Calculated properties

According to r²SCAN, the (10-11) surface of W2Ni3Si (space group P63/mmc) has a surface energy of 3.18 J m⁻². At the r²SCAN level, a (101)-oriented monoclinic Ce2Ru3Ir3B4 surface (space group P2/m) shows a surface energy of 2.29 J m⁻². At the r2SCAN+rVV10 level, the (101) surface of Te5O4F22 (space group I41/a) shows a surface energy of 0.11 J m⁻². According to r²SCAN, a (103)-oriented tetragonal Ba3LaIn4 surface (space group P4/mmm) has a surface energy of 0.60 J m⁻². At the r²SCAN level, the (100) surface of HoNiSi2 (space group Cmcm) (no spin) shows a surface energy of 1.70 J m⁻². At the r²SCAN level, a (10-11)-oriented trigonal CaZn2P2 surface (space group P-3m1) shows a surface energy of 0.55 J m⁻². At the r²SCAN level, the (211) surface of Nb5GaSn2 (space group I4/mcm) shows a surface energy of 2.04 J m⁻². At the r²SCAN level, the (310) surface of La2Ru3Ga9 (space group Cmcm) shows a surface energy of 1.25 J m⁻². At the r2SCAN+rVV10 level, a (110)-oriented tetragonal InGaAs2 surface (space group I-42d) shows a surface energy of 0.76 J m⁻². At the r²SCAN level, a (110)-oriented β-NiGa surface (no spin) shows a surface energy of 1.22 J m⁻². According to r²SCAN, a (110)-oriented orthorhombic K2ZnGe2O6 surface (space group C2221) has a surface energy of 0.64 J m⁻². At the r²SCAN level, the (31-2) surface of Cu6Al5 (space group Cm) shows a surface energy of 1.31 J m⁻².